Q: What does transition-state theory on r2SCAN+rVV10 give for the reaction Si-N + H2O → Si-OH + H-N of one molecule with one Si-N bond in hydrogenated amorphous silicon carbonitride (SiCN:H) with 39% H (modelled as Si36N22C28H54) (at one 1.75 Å bond picked for a low transition state, with the attacked Si bonded to 1 H and 3 N, and the leaving N to 3 Si at angles of 113° and 122° to the bond) (remark: not checked against measurements; the glass is a bond-switching model; the highest of 2 saddles; no tunnelling or back reaction)?
A: The pre-exponential factor including the ZPE term at 900 °C (log10 of the value in s⁻¹) is 11.1.